DFT results

crystal, symmetry, system, functional, remark, result
KMnCl₃, P4/mbm, "(100)-oriented surface, 6.9 Å slab", HSE03, not the ground state, largest spin moment on one atom 4.568 μB
FeRhAl₂, P4/mmm, "(110)-oriented surface, 4.1 Å slab", r2SCAN, -, density of states within about 0.2 eV of the Fermi level 0.505 states/eV per atom; spin polarisation near the Fermi level -11.14 %; largest spin moment on one atom 2.566 μB